{"formula": "Mo", "sg": "Im-3m", "case": "Hf on Mo's site", "xc": "PBEsol on r²SCAN geometries", "remark": "not checked against measurements", "solution energy (against bulk Hf) [eV]": -0.41}
{"formula": "the gas-phase dissociative electron attachment e⁻ + YMe2(OH) → YMe(OH)⁻ + CH3", "xc": "CCSD(T)//ωB97X-D3(BJ)", "remark": "not checked against measurements", "thermochemical threshold energy at 0 K [eV]": 1.74}